[DFT (r2SCAN)] CaSr2I6 (P-62m): ρ = 4.861 g/cm^3, mean nearest-neighbour distance = 3.430 Å, unit cell dimension a = 8.923 Å, lattice parameter c = 4.839 Å, average distance d_avg from Sr to the 9 nearest atoms = 3.554 Å, average distance d_avg from Ca to the 9 nearest atoms = 3.409 Å
[DFT (r2SCAN)] TaGe (Cmmm): ρ = 11.58 g/cm^3, mean nearest-neighbour distance = 2.707 Å, unit cell dimension a = 4.640 Å, b lattice parameter = 11.27 Å, lattice parameter c = 2.782 Å, mean bond length between the Ta site and its 4 nearest neighbours = 2.707 Å
[DFT (r2SCAN)] calcium indium sulfide (Fd-3m): ρ = 3.803 g/cm^3, mean nearest-neighbour distance = 2.654 Å, unit cell dimension a = 11.16 Å, average distance d_avg from S to the 4 nearest atoms = 2.656 Å; vs experiment: density = 4.1 g/cm³ (spinel), a = 10.8 Å (spinel structure)
[DFT (r2SCAN)] B3GaAs4 (P3m1): ρ = 5.299 g/cm^3, mean nearest-neighbour distance = 2.121 Å, unit cell dimension a = 3.509 Å, lattice parameter c = 11.81 Å, As-site bond distance averaged over the first neighbor shell = 2.124 Å
[DFT (r2SCAN)] SrPtMg2Si (I4mm): ρ = 5.390 g/cm^3, mean nearest-neighbour distance = 2.707 Å, unit cell dimension a = 4.455 Å, lattice parameter c = 11.16 Å, mean bond length between the Mg site and its 8 nearest neighbours = 2.947 Å
[DFT (r2SCAN)] ordered ScTaSn0.75Ge0.25 (I4mm): ρ = 8.845 g/cm^3, mean nearest-neighbour distance = 2.865 Å, unit cell dimension a = 5.728 Å, lattice parameter c = 15.25 Å, mean bond length between the Ta site and its 12 nearest neighbours = 3.019 Å
[DFT (PBEsol)] SnHgLi2SeTe3 (Cm): ρ = 5.469 g/cm^3, mean nearest-neighbour distance = 2.608 Å, unit cell dimension a = 8.734 Å, b lattice parameter = 8.926 Å, lattice parameter c = 7.535 Å, conventional unit cell angle β = 124.7 °
[DFT (r2SCAN)] cubic dicalcium silicide, +4.5% uniaxial strain along [001]: ρ = 1.889 g/cm^3, mean nearest-neighbour distance = 3.140 Å, shortest Ca nearest-neighbour distance = 3.140 Å, distance from calcium to the furthest atom in its first coordination sphere = 3.140 Å, avg. transverse strain εT = -0.558 %; vs experiment: unstrained Ca2Si (Pnma): density = 2.12 g/cm³ (X-ray density)
[hybrid DFT (HSE06)] Si3GeO8 (P1): ρ = 2.508 g/cm^3, unit cell dimension a = 5.046 Å, b lattice parameter = 5.112 Å, lattice parameter c = 8.403 Å, average distance d_avg from Si to the 4 nearest atoms = 1.612 Å
[DFT (r2SCAN)] KS8 (I4/mmm): ρ = 1.815 g/cm^3, mean nearest-neighbour distance = 2.060 Å, unit cell dimension a = 7.205 Å, lattice parameter c = 10.42 Å, S-site bond distance averaged over the first neighbor shell = 1.912 Å
[DFT (r2SCAN)] Ga3AlN2P2 (P3m1): ρ = 4.411 g/cm^3, mean nearest-neighbour distance = 2.063 Å, unit cell dimension a = 3.489 Å, lattice parameter c = 11.65 Å, mean bond length between the P site and its 4 nearest neighbours = 2.274 Å
[DFT (r2SCAN)] ordered Mg0.5Cd0.5GeP2 (I-4): ρ = 3.793 g/cm^3, mean nearest-neighbour distance = 2.387 Å, unit cell dimension a = 5.756 Å, lattice parameter c = 10.72 Å, mean bond length between the Ge site and its 4 nearest neighbours = 2.333 Å
[r²SCAN+rVV10] MoCu2Br6 (R-3): ρ = 5.251 g/cm^3, mean nearest-neighbour distance = 2.601 Å, unit cell dimension a = 6.472 Å, lattice parameter c = 18.37 Å, mean bond length between the Cu site and its 6 nearest neighbours = 2.620 Å
[DFT (r2SCAN)] MnRh (R-3m) (remark: not the ground state; doubtful): ρ = 10.76 g/cm^3, mean nearest-neighbour distance = 2.485 Å, unit cell dimension a = 2.595 Å, lattice parameter c = 25.07 Å, mean bond length between the Rh site and its 12 nearest neighbours = 2.627 Å
[DFT (r2SCAN)] GaBeB (F-43m): ρ = 4.826 g/cm^3, mean nearest-neighbour distance = 2.155 Å, unit cell dimension a = 4.976 Å, mean bond length between the Ga site and its 4 nearest neighbours = 2.155 Å
[DFT (r2SCAN)] BaCdB2O5 (C2): ρ = 4.686 g/cm^3, mean nearest-neighbour distance = 1.606 Å, unit cell dimension a = 6.665 Å, b lattice parameter = 9.418 Å, lattice parameter c = 3.976 Å, conventional unit cell angle β = 93.65 °
[DFT (r2SCAN)] HfZrSnC (P-6m2): ρ = 9.392 g/cm^3, mean nearest-neighbour distance = 2.487 Å, unit cell dimension a = 3.356 Å, lattice parameter c = 14.52 Å, mean bond length between the Hf site and its 3 nearest neighbours = 2.271 Å
[DFT (r2SCAN)] ZrSi5N8 (R-3m): ρ = 4.416 g/cm^3, mean nearest-neighbour distance = 1.841 Å, unit cell dimension a = 5.638 Å, lattice parameter c = 14.09 Å, Si-site bond distance averaged over the first neighbor shell = 1.891 Å
[DFT (r2SCAN)] PtRu2 (P-6m2): ρ = 15.57 g/cm^3, mean nearest-neighbour distance = 2.662 Å, unit cell dimension a = 2.725 Å, lattice parameter c = 13.17 Å, mean bond length between the Pt site and its 12 nearest neighbours = 2.739 Å
[DFT (r2SCAN)] Rb2MgThSe4 (P2/m): ρ = 5.005 g/cm^3, mean nearest-neighbour distance = 3.007 Å, unit cell dimension a = 7.219 Å, b lattice parameter = 4.293 Å, lattice parameter c = 8.347 Å, conventional unit cell angle β = 107.6 °
[DFT (r2SCAN)] Ni3Sc2Y (P4/mmm): ρ = 5.879 g/cm^3, mean nearest-neighbour distance = 2.742 Å, unit cell dimension a = 3.216 Å, lattice parameter c = 9.692 Å, Ni-site bond distance averaged over the first neighbor shell = 2.939 Å
[DFT (PBEsol)] SnCd4S3Se2 (Imm2): ρ = 6.389 g/cm^3, mean nearest-neighbour distance = 2.743 Å, unit cell dimension a = 3.936 Å, b lattice parameter = 5.542 Å, lattice parameter c = 19.60 Å, mean bond length between the Cd site and its 6 nearest neighbours = 2.766 Å
[DFT (r2SCAN)] Zn2HgS2Te (Imm2): ρ = 5.949 g/cm^3, mean nearest-neighbour distance = 2.447 Å, unit cell dimension a = 4.064 Å, b lattice parameter = 4.124 Å, lattice parameter c = 17.43 Å, mean bond length between the Hg site and its 4 nearest neighbours = 2.678 Å
[DFT (r2SCAN)] Hf2ZnGa (Fm-3m): ρ = 11.43 g/cm^3, mean nearest-neighbour distance = 2.853 Å, unit cell dimension a = 6.589 Å, mean bond length between the Zn site and its 8 nearest neighbours = 2.853 Å
[DFT (r2SCAN)] cadmium germanium diarsenide (P-4m2): ρ = 5.465 g/cm^3, mean nearest-neighbour distance = 2.518 Å, unit cell dimension a = 4.071 Å, lattice parameter c = 6.138 Å, mean bond length between the Ge site and its 4 nearest neighbours = 2.486 Å; vs experiment: CdGeAs2 (chalcopyrite, I-42d): density = 5.6 g/cm³ (pycnometric)
[DFT (PBEsol)] Ba2ZrSnO6 (R-3): ρ = 6.753 g/cm^3, mean nearest-neighbour distance = 2.237 Å, unit cell dimension a = 5.866 Å, lattice parameter c = 14.37 Å, average distance d_avg from Sn to the 6 nearest atoms = 2.068 Å, average distance d_avg from Zr to the 6 nearest atoms = 2.080 Å
[DFT (r2SCAN)] PbNi2Pt (I-4m2): ρ = 14.66 g/cm^3, mean nearest-neighbour distance = 2.750 Å, unit cell dimension a = 3.891 Å, lattice parameter c = 7.776 Å, mean bond length between the Pb site and its 12 nearest neighbours = 2.750 Å
[DFT (r2SCAN)] IrKSe2 (R3m): ρ = 7.003 g/cm^3, mean nearest-neighbour distance = 2.705 Å, unit cell dimension a = 3.862 Å, lattice parameter c = 21.44 Å, mean bond length between the Ir site and its 6 nearest neighbours = 2.533 Å
[DFT (r2SCAN)] MgTe (Fm-3m): ρ = 4.804 g/cm^3, mean nearest-neighbour distance = 2.972 Å, unit cell dimension a = 5.944 Å, average distance d_avg from Te to the 6 nearest atoms = 2.972 Å; vs experiment: MgTe (wurtzite, P63mc): density = 3.85 g/cm³
[DFT (r2SCAN)] ZrTi2Mg (P4mm): ρ = 4.390 g/cm^3, mean nearest-neighbour distance = 2.896 Å, unit cell dimension a = 2.954 Å, lattice parameter c = 9.155 Å, mean bond length between the Ti site and its 12 nearest neighbours = 2.969 Å
[DFT (r2SCAN)] WZrTa2C3 (R3m): ρ = 12.75 g/cm^3, mean nearest-neighbour distance = 2.186 Å, unit cell dimension a = 3.157 Å, lattice parameter c = 30.47 Å, mean bond length between the Zr site and its 6 nearest neighbours = 2.314 Å
[hybrid DFT (HSE06)] InFe2Nb (Fm-3m), -1% biaxial strain in the (110) plane: ρ = 9.630 g/cm^3, mean nearest-neighbour distance = 2.600 Å, shortest Nb nearest-neighbour distance = 2.598 Å, distance from niobium to the furthest atom in its first coordination sphere = 2.632 Å, strain along the (110) plane normal = 0.590 %